Simulation summary

SevenNet-0 (machine-learned potential) gives Ga4CoSc5 (P4/mmm, #123) ((001) plane strained biaxially by -1%) a volume per atom of 18.4 Å3/atom.
r²SCAN predicts that AgEuTeF (P4/nmm, #129) has a volume per atom of 22.2 Å3/atom.
SCAN+rVV10 predicts that AlTi3N (Pm-3m, #221) has a volume per atom of 13.9 Å3/atom.
EAM (force field) gives CoNiCu3 (Imm2) a volume per atom of 11.5 Å3/atom.
GGA-PBEsol gives Zr3Ca4O10 (I4/mmm, #139) (at 6 gigapascals) a volume per atom of 13.4 Å3/atom.
rVV10 predicts that XeF2 (I4/mmm, #139) (at 8 gigapascals) has a volume per atom of 16.5 Å3/atom.
GGA-PBEsol predicts that CaPdCuGa2 (I-4m2) (at 5 GPa) has a volume per atom of 16.9 Å3/atom.
HSE06+D3 predicts that Cd3SiS2F6 (P-3m1, #164) has a volume per atom of 17.4 Å3/atom.